First-principles data

compound & space group & system & theory & remark & result \\
\hline
rhombohedral Pb$_2$ZrTiO$_6$ (PZT 50/50) & R3m & P interstitial (P$_\text{i}$), μ$_i$ = μ$_i$(pure element) for every species & HSE06 & a lower state may be missing; not checked against measurements & formation energy with Fermi level at valence band top (charge +3) -5.10 eV \\
the reaction CH3NH* → CH3* + NH* on Ru(10-11) & - & - & RPBE//rev-vdW-DF2 & - & activation barrier from the adsorbed reactant 1.32 eV \\
Ir(cyclo[C(CHCH$_3$)CHCHCHCH])(chd)* dissociation on Ir(211) (forming Ir(chd)* + cyclo[C(CHCH$_3$)CHCHCHCH]*) & - & chd: 1,3-cyclohexadiene & rev-vdW-DF2 & this method puts whole depositions too far uphill & reaction energy (each species adsorbed separately) -0.75 eV \\
H_i in a melt-quenched a-InGaZnO$_4$ model, dT/dt = -270 K/ps during the quench & - & - & DD-PBE0 & a learned potential made the glass; not checked against measurements & standard deviation over sites of the lowest single-hop barrier (charge +1, the proton moves to another O) 0.30 eV \\
HF adsorbed on hydroxylated β-Ga2O3(010), with 5.8 terminal OH and 5.8 bridging OH per nm² & - & coverage 0.73 per nm², intact & r2SCAN+rVV10 & not checked against measurements; at best metastable, as a reacted form is lower in r2SCAN+rVV10 & adsorption energy (negative if bound) -0.86 eV \\
gaseous Mo(CO)4(PMe3)⁻ & - & doublet, anion of: tetracarbonyl(trimethylphosphine)molybdenum & ωB97X-D3(BJ) & - & zero-point energy 4.015 eV \\
gas-phase reaction Al(MeCp)(CH3)2 → AlH(CH3)2 + cyclo[C(CH2)CHCHCHCH] & - & - & rev-vdW-DF2//PBE0-D3(BJ) & the same calculation in ωB97M-V missed its lab check on main-group barriers; the saddle lies below the separated products; a bond opens before this saddle, over an unknown barrier & activation enthalpy at 298 K (one step) 151.5 kJ/mol \\
dissociation of adsorbed AlClF$_2$ into AlF$_2$* and Cl* on Al-terminated RuAl(100) & - & - & RPBE//rev-vdW-DF2 & this method puts whole depositions too far uphill & reaction energy (each species adsorbed separately) 0.56 eV \\
amorphous SiO2 with 4.1 OH per nm² & - & reaction [C2H3O2]* + HfCpCl3 → Cl* + [C2H3O2]Hf(C5H5)Cl2 (HfCpCl3 = trichloro(cyclopentadienyl)hafnium) at a full inhibitor layer of acetic acid (bound by AcOH + OH* → C2H3O2* + H2O; 3.4 per nm²), less one molecule per cell,, 1.45 nm² cell & r2SCAN+rVV10 & an unconfirmed saddle; one patch of a glass that a learned potential made; the slab has a lower form & Bader charge of the reacting Si atom at the transition state 3.30 e; Bader charge of the reacting O atom at the transition state -1.41 e; Bader charge of the reacting Hf atom at the transition state 2.40 e; Bader charge of the reacting Cl atom at the transition state -0.67 e \\
H interstitial in amorphous In-Zn-O (In:Zn = 1:3) & - & E$_F$ = E$_{CBM}$, μ = ½E(H$_2$) & HISS & a learned potential made the glass; the activation energy is too high, to judge by measurements & standard deviation over samples of the lowest formation energy plus long-range migration barrier (charge +1) 0.14 eV \\
product complex of the gas-phase reaction Al(CH3CH(CH3)O)(CH3)2 + SiF(OSiH3)3 → Al(CH3)2F + Si(OSiH3)3(OCH(CH3)2) & - & singlet; second reactant: a molecular model of a fluoride; surface modeled: silica & PBE0-D3(BJ)//ωB97X-D3(BJ) & not checked against measurements & enthalpy at 298 K relative to the separated reactants -125.9 kJ/mol \\
the reaction cod* → cyclo[CH2CH2CHCHCH2CHCHCH]* + H* on Si-terminated PtSi(011) (axes b < a < c) & - & cod: 1,5-cyclooctadiene & harmonic transition-state theory on rev-vdW-DF2 & this method missed its lab check on barriers; the surface itself rearranges & log10 of the backward rate constant in s⁻¹ (300 °C, per site at unit coverages) 0.6 \\
Si2N2O & Cmc21 & Al on Si's site next to interstitial H, charge -1, spin 1/2, about C1 symmetry, nucleus: O with 2 Si at 1.62 Å, 2.39 Å from the atom with the most spin & HSE06 & this charge is never the stable one & isotropic ¹⁷O hyperfine coupling a -20.8 MHz; axial ¹⁷O hyperfine coupling b (A∥ = a + 2b) -4.74 MHz; quadrupole coupling eQVzz/h of ¹⁷O -5.45 MHz; field-gradient asymmetry η 0.16; net spin on the atom (in its Voronoi cell) 0.027 electrons; net s spin on the atom (in its PAW sphere) 0.002 electrons \\
Si(100)-(2×1), with one H on each dimer atom & - & etch step (*Ge)(*Si)(*SiH)SiH + H(g) → (*Si)(*SiH)SiH2 + *Ge• (H• breaking the Si-Ge back bond, from the Si side; Ge in place of one of the site's Si neighbours), 1.18 nm² cell & r2SCAN+rVV10 & not checked against measurements & reaction energy (from the separated reactants to the product) -1.13 eV \\
F-covered amorphous HfO$_2$ (6.7 F atoms/nm²) & - & ligand transfer F* + Hacac → acac* + HF, which hands acac to a top Hf atom (originally bonded to 5 F and 1 O), 1.19 nm² supercell & HSE06-D3(BJ)//r2SCAN+rVV10 & not checked against measurements; one patch of a glass that a learned potential made; the surface is metastable, as it has a lower form & adsorption energy before reaction (negative if bound) -1.62 eV; reaction energy (from the separated reactants to the adsorbed products, before desorption) -0.73 eV; reaction energy (from the separated reactants to the separated products, in the surface's lowest form found) -0.48 eV \\
SiHF(a) → SiF(a) + H(a) on the (110) face of CsCl-prototype RuSi terminated by both Ru and Si & - & - & RPBE//rev-vdW-DF2 & - & activation barrier from the adsorbed reactant 0.71 eV \\
wurtzite-type Al$_{0.67}$Sc$_{0.33}$N with zinc substituted on 2.08% and silicon on 2.08% of the cation sites & - & zero stress, one Al$_{30}$Sc$_{16}$SiZnN$_{48}$ special quasirandom structure (SQS) & HSE06 & this method missed its lab check & calculated band gap (counting any defect levels) 4.46 eV \\
HF on bare hex-La$_2$O$_3$(0001) & - & coverage 0.83 per nm², reacted: split into F (on La) and H (on O), 1 F-H bond opened & HSE06-D3//r2SCAN+rVV10 & not checked against measurements & reactive adsorption energy from the gas (negative if exothermic) -1.55 eV \\
clean Si0.75Ge0.25(001)-2×1 & - & band of the symmetric Si-H stretch of SiH2 bonded to Si (one mode per cell) at the reacting site after the step Si2H6(g) → Si2H5* + H* (at the two atoms of one dimer (bare Si and bare Si)), 2.4 nm² cell & rev-vdW-DF2 & not checked against measurements; the product may have lower forms & infrared intensity (per cell, field normal to the surface) 4.4 km/mol \\
hexagonal BeO (beryllium oxide) & P6$_3$mc & glide on (11-22) with slip vector 1/3[-1-123], cut between adjacent atomic planes with a spacing of 0.86 Å & PBEsol on r2SCAN geometries & not checked against measurements & unstable stacking fault energy (relaxed only along the normal) 3228 mJ/m² \\
SiHCl$_3$* on Si-terminated Mo$_5$Si$_3$(110) & - & - & detailed balance with unit sticking on optB88-vdW//rev-vdW-DF2 & the same calculation in rev-vdW-DF2 missed its lab check on binding energies & log10 of the desorption rate constant in s⁻¹ (200 °C) 11.3; log10 of the desorption rate constant in s⁻¹ (300 °C) 12.0; log10 of the desorption rate constant in s⁻¹ (400 °C) 12.4 \\
polar orthorhombic ZrO$_2$ (space group Pca2₁) & - & (111) layer strained biaxially by +1%, no domain walls, long axis as 1 and polarization direction as 3, fluorite taken as the nonpolar reference & r²SCAN & not checked against measurements & elastic constant C44 83 GPa; elastic constant C55 75 GPa; elastic constant C66 113 GPa \\
amorphous Ta$_2$O$_5$ surface bearing 4.7 OH groups per nm² & - & reaction OH* + AcOH → OAc* + H2O (AcOH = acetic acid), 10 Pa gas pressure, 1.27 nm² cell & transition-state theory on rev-vdW-DF2//r2SCAN+rVV10 & this method missed its lab check on sticking probabilities; an approximate top, which may be no true saddle; one patch of a glass that a learned potential made; the slab has a lower form; with estimated vibrations & Arrhenius activation energy of the reaction from the adsorbed state (250 °C) 0.29 eV; log10 of the rate constant of the reaction from the adsorbed state in s⁻¹ (250 °C) 9.7; log10 of the reverse rate constant in s⁻¹ (250 °C) 12.7; log10 of the reaction probability per collision (250 °C) 0.0 \\
gas-phase dissociation Al(iPr)Cl2 → AlCl2 + iPr & - & - & PBE0-D3(BJ)//ωB97X-D3(BJ) & not checked against measurements & bond dissociation energy at 0 K 2.94 eV \\